[PBEsol] wurtzite cadmium telluride: mean electron mass = 0.06 electron masses [experimental value: CdTe (zincblende, F-43m): electron mass 0.11 m_e (300 K)]
[PBEsol] Ta2Ga (space group I4/mmm): bulk modulus = 188 GPa